Calculated properties

According to RPBE + a Boltzmann size-effect model, PRuTi (space group #189) (single-crystalline, (10-11) top surface, I ∥ [-12-10], specularity parameter p = 0 at all surfaces) (remark: not checked against measurements; its bulk resistivity comes from a calculation that missed its lab check; the phonons aren't converged; the lattice has imaginary phonons at 295 K in one or more functionals; the mean free path is too short for Boltzmann transport to be reliable) has a thin-film resistivity at 295 K and 5 nm thickness of 834 μΩ·cm, a thin-film resistivity at 295 K and 10 nm thickness of 816 μΩ·cm and a thin-film resistivity at 295 K and 20 nm thickness of 808 μΩ·cm. At the r2SCAN + a Boltzmann size-effect model level, AlLuSi (space group #63) (J ⟂ [001] within the (100) surface plane, single crystal, Fuchs-Sondheimer-type diffuse surfaces with p = 0) (remark: not checked against measurements; its bulk resistivity comes from a calculation that missed its lab check) shows a thin-film resistivity at 295 K and 5 nm thickness of 68.4 μΩ·cm, a thin-film resistivity at 295 K and 10 nm thickness of 47.9 μΩ·cm and a thin-film resistivity at 295 K and 20 nm thickness of 36.6 μΩ·cm.